Calculated properties

FeSnPb [Ima2, no. 46] by mBEEF -> magnetization M 0.91 μB/atom
U3O8 [P-62m], (10-10) surface, 5.9 Å film by HSE06 -> magnetization M 0.18 μB/atom
Nb4Mn6SiGe [P-3m1] by HSE06 -> magnetization M 1.60 μB/atom
(11-20) PtFeO2 surface [R-3m, no. 166], 5.6 Å film by PBEsol -> magnetization M 0.55 μB/atom
(001) Mn5Ga6 surface [Immm, no. 71], 17.7 Å film by r2SCAN -> magnetization M 1.54 μB/atom
CsCo2S2 [I4/mmm, no. 139] by PBEsol -> magnetization M 0.31 μB/atom
Co2Pt2Cu5 [Imm2, no. 44] by mBEEF -> magnetization M 0.48 μB/atom
(110) Co2PdAl3 surface [P4/mmm, no. 123], 5.9 Å film by HSE06 -> magnetization M 0.45 μB/atom
CrRh [P4/mmm], (110) surface, 5.5 Å film by HISS -> magnetization M 2.09 μB/atom
Fe2Ir4Pt3 [C2/m, no. 12] by TM (remark: not the ground state) -> magnetization M 0.69 μB/atom
GdPd2Ga2Si [Cmmm, no. 65] by PBEsol+SOC -> magnetization M 1.16 μB/atom
MnSbTe [P3m1, no. 156], isolated sheet, 3 layers by HSE06 -> magnetization M 0.98 μB/atom